Simulation summary

| Crystal | Space group | System | Functional | Remark | Specific surface energy [J m-2] | measured |
|---|---|---|---|---|---|---|
| Pt3Ag5 | P4/mmm | (110) facet, 5.9 Å film | EAM (force field) | - | 1.41 | - |
| Ba2SnBi2 | Immm | (001) surface, 5.1 Å film | r2SCAN | - | 0.72 | - |
| Cs2SnCl2At2 | I4/mmm | (100) facet, 11.1 Å film | PBEsol | - | 0.13 | - |
| ordered In0.4Ga0.2Al0.4As | C2 | (100) facet, 4.6 Å film | SevenNet-0 (machine-learned potential) | - | 0.65 | - |
| NbCu2Zn3 | P4/mmm | (110) facet, 4.0 Å film | r²SCAN+SOC | doubtful: it includes the strain energy of another functional's geometry | 1.56 | - |
| Ti3Ni5 | P4/mmm | (110) surface, 8.7 Å film | SevenNet-l3i5 (machine-learned potential) | - | 1.33 | - |
| HfTa2NbC4 | R3m | (11-20) facet, 7.9 Å film | PBEsol | - | 3.63 | - |
| rock-salt InSe | Fm-3m | (001) surface, 8.7 Å film | HSE06 | doubtful: it includes the strain energy of another functional's geometry | 0.21 | - |
| Ti3Te | Pm-3m | (111) facet, 9.4 Å film | r²SCAN+SOC | - | 1.30 | - |
| Ti3Ir | Fm-3m | (110) facet, 6.6 Å film | HSE06 | doubtful: it includes the strain energy of another functional's geometry | 2.09 | - |
| inverse Heusler Mn2CoSb | - | (110) facet, 6.3 Å film | r2SCAN | doubtful: it includes the strain energy of another functional's geometry | 0.57 | - |
| In3BiTe4 | I4/mmm | (100) facet, 9.4 Å film | LDA | doubtful: it includes the strain energy of another functional's geometry | 0.35 | - |
| Rh3Sn4 | R-3m | (10-11) surface, 10.5 Å film | HSE06 | doubtful: it includes the strain energy of another functional's geometry | 1.02 | - |
| B3N2As | I-4m2 | (100) facet, 5.7 Å film | PET-MAD-S 1.6+D3(BJ) (machine-learned potential) | - | 0.83 | - |
| LaTiO3 | C2/m | (001) facet, 5.8 Å film | AM05 | doubtful: it includes the strain energy of another functional's geometry | 1.51 | - |
| V3Mo2Rh | P4/mmm | (101) facet, 5.7 Å film | BEEF-vdW | doubtful: it includes the strain energy of another functional's geometry | 2.91 | - |
| Au5Cu | P-62m | (10-10) facet, 17.0 Å film | PBEsol | - | 1.25 | - |
| LuNiAl2 | Cmcm | (001) facet, 16.9 Å film | MACE-MPA-0 (machine-learned potential) | - | 1.69 | - |
| Ca4Ag2ZnGa | R-3m | (11-20) facet, 10.3 Å film | GAM | doubtful: it includes the strain energy of another functional's geometry | 0.68 | - |
| MgPb2Sn2Se5 | Imm2 | (010) surface, 12.0 Å film | HSE06 | - | 0.08 | - |
| zinc-blende CdSe | F-43m | (110) surface, 10.8 Å film | Stillinger-Weber (force field) | - | 0.78 | - |
| TiZn6 | R-3m | (0001) facet, 13.8 Å film | BEEF-vdW | doubtful: it includes the strain energy of another functional's geometry | 1.07 | - |
| LaMn6Sn4Ge2 | P6/mmm | (10-11) facet, 12.2 Å film | LDA | doubtful: it includes the strain energy of another functional's geometry | 1.50 | - |
| Ti2Co | I4/mmm | (100) facet, 11.8 Å film | PBEsol+SOC | - | 2.61 | - |
| YNi2Cu4 | I4/mmm | (101) surface, 11.3 Å film | MACE-MPA-0 (machine-learned potential) | - | 1.51 | - |
| V | Pm-3n | (001) facet, 4.1 Å film | r²SCAN+D3(BJ)-ATM | - | 3.23 | V (bcc, Im-3m): mean surface energy = 2.5 J/m² |
| MgPbS2 | R-3m | (11-20) facet, 3.9 Å film | HSE06 | - | 0.21 | - |
| Sc3RuPt2 | P-3m1 | (10-10) facet, 7.9 Å film | PBEsol | - | 1.77 | - |
| Mg5Pd6Sn | P2/m | (001) facet, 6.6 Å film | HSE03 | doubtful: it includes the strain energy of another functional's geometry | 1.16 | - |
| Ni6SiS2 | I4mm | (100) surface, 6.9 Å film | LDA (VWN) | doubtful: it includes the strain energy of another functional's geometry | 1.48 | - |
| CaLa3Pt2 | Pmc21 | (110) surface, 13.0 Å film | PBEsol | - | 0.86 | - |
| CaLa2Ag6 | P6/mmm | (10-10) surface, 7.1 Å film | r²SCAN+SOC | doubtful: it includes the strain energy of another functional's geometry | 1.03 | - |